| Formula | Method | Film's extinction coefficient k at 193 nm | Film's refractive index n at 193 nm |
|---|---|---|---|
| parkerite-type Ni3Bi2Se2 | r2SCAN+rVV10, with independent particles | 1.68 | 1.13 |